Simulation summary

| Formula | Method | Remark | Result |
|---|---|---|---|
| In on B's site beside a vacancy of N in free-standing monolayer h-BN | r2SCAN+rVV10 | depends on the cell's size; a lower bound, as the guest's own compounds aren't counted; not checked against measurements | E^f[D^0] at the B-rich limit, with solid In as the In reservoir 6.93 eV; E^f[D^0] at the N-rich limit, with solid In as the In reservoir 6.93 eV |
| Au adatom on freestanding monolayer 2H-MoS$_{2}$ under 4% biaxial tensile strain | rev-vdW-DF2 | not checked against measurements | ΔH$_{f}$(q = 0) vs fcc Au 2.43 eV |
| free-standing 2H-WS$_{2}$ monolayer with Y at the S site | r2SCAN+rVV10 | a lower bound, as the guest's own compounds aren't counted; not checked against measurements | neutral defect formation energy under W-rich conditions, with μ_Y referenced to hcp Y 0.65 eV; neutral defect formation energy under S-rich conditions, with μ_Y referenced to hcp Y 1.92 eV |
| in-layer O interstitial defect in free-standing ML 2H-WSe$_{2}$ | rev-vdW-DF2 | not checked against measurements | formation energy of the neutral defect relative to gas-phase O$_{2}$ -0.49 eV |